Computed values

pristine (0001) facet of β-phase Si₃N₄, surface Si atom (bonded to H and 3 N; 0.3 Å below the adsorbate-free surface's top heavy atom) beside reacted SiH2(NEt2)2 (split into C8H21N2Si (on N and Si) and H (on Si)), surface coverage 0.67 nm⁻² by r2SCAN+rVV10 (remark: the surface is metastable, as it has a lower form; other products may be lower) => bond length d(Si-H) 1.46 Å, minimum bond distance r_min(Si–N) 1.71 Å, longest Si–N bond length 1.77 Å